DFT results

BeSr₂Ba₂O₅ (space group P2₁2₁2₁, no. 19) / r²SCAN+rVV10 / atomic volume: 17 Å³ per atom
CoBi₂Te₅ (space group P3̄, no. 147) / r²SCAN+rVV10 / atomic volume: 32 Å³ per atom
Ac2PdSiO6 (space group P21/c) / r²SCAN / atomic volume: 15 Å³ per atom
Sc₄GeSe₃ (space group I4/mmm, no. 139) / r²SCAN / atomic volume: 21 Å³ per atom